Computed values

At the the RPA on formation and cohesion (on r2SCAN's orbitals) level, B2 FeCo in Pm-3m shows a RPA cohesive energy of 4.34 eV atom⁻¹.